First-principles data

Within DFT-LDA, the (100) surface plane of Ca1 Ge2 Pt1 Si1 in I4mm (8.7 Å slab) is found to have an electron work function of 4.3 eV. Within HSE06 hybrid DFT, the (110) surface plane of As1 Bi1 Se1 in Pnma (7.0 Å slab) is found to have a calculated energy gap of 0.7 eV. Vac_{Hf}⁰ (site 5 of 6) in C4 Hf6 N3 Nb1 in Cm (42-atom cell, μ_i = μ_i(pure element)) was studied in HSE06 hybrid DFT (remark: doubtful: it includes the strain energy of another functional's geometry), where its formation energy equals 5.7 eV. Au_{Ca}⁰ in Au2 Ca1 Mg2 in P4/mmm (30-atom cell, μ_i = μ_i(pure element)) was studied in r2SCAN+SOC (remark: doubtful: it includes the strain energy of another functional's geometry), where its formation energy equals 2.8 eV. The (010) surface plane of F2 O2 Rb1 in C2/m (6.6 Å slab) was studied in r2SCAN meta-GGA (remark: doubtful: the cells may differ in a second way, such as a distortion that only some of them made, so their differences needn't come from the stated change), where its electron work function equals 6.0 eV. The (110) surface plane of Al4 Ni1 Zn1 in I4₁/amd (4.1 Å slab) was studied in BEEF-vdW (remark: doubtful: it includes the strain energy of another functional's geometry), where its surface energy σ equals 1.2 J/m^2. Ag1 C1 N1 O1 in P2₁/m was studied in DD-r2SCANH, where its calculated largest E_g near the Fermi energy equals 4.235 eV and its calculated electronic gap between occupied and empty levels equals 4.235 eV. Within r2SCAN+SOC, the (010) surface plane of C4 Ta1 W2 Zr1 in P2₁/m (7.8 Å slab) is found to have a density of states within about 0.2 eV of the Fermi energy of 0.387 states/eV per atom.